Computed values

formula & theory & shortest Cu-Cu distance [Å] \\
\hline
CSL Σ=3 asymmetric tilt boundary in fcc Cu, with (22-1) of one grain facing (001) of the other and a common [1-10] tilt axis & r2SCAN meta-GGA & 2.42 \\